rev-vdW-DF2 predicts that a two-dimensional crystal of SnP2O6F2 (P-3, no. 147) (1 layer) has an electron affinity χ of 4.38 eV.
PBEsol predicts that Zr5Al3 (I4/mcm, no. 140) has a DOS near EF (about ±0.4 eV) of 1.094 states/eV per atom.
PBEsol gives neutral v_Ge (site 2 of 2) in La8Ge5Sb (I-4, no. 82) (28-atom cell, from the pure elements) a formation energy E_f of 2.64 eV.
SOGGA gives Zr2In(001) (C2/m, no. 12) (13.8 Å film) a DOS near EF (about ±0.2 eV) of 1.077 states/eV per atom.
HSE06@PBE gives WMoS3Te (Cm) a calculated minimum direct energy gap of 1.680 eV.
PBEsol gives Al_Ni in MnFe2Ni (P4mm, no. 99) (1 in 9) (remark: doubtful: the cells may be in different spin or electronic states, so their differences needn't come from the stated change) a ΔE_sub of -0.29 eV.
BEEF-vdW predicts that neutral Te_Hg (next to 2 S and 2 Te) in Hg2Zn2STe3 (Cm, no. 8) (32-atom cell) has a calculated E_LUMO − E_HOMO of 0.000 eV.
r2SCAN gives PtN2O2 (R-3m, no. 166) a calculated widest gap in the density of states around EF of 2.021 eV and a calculated E_LUMO − E_HOMO of 2.021 eV.